First-principles data

HfZn (space group P4/nmm, No. 129) / HISS / computed band gap Eg: 0.00 eV